SrZrF₆ in No. 67; r²SCAN+D3(BJ); volume: 13.7 Å³/atom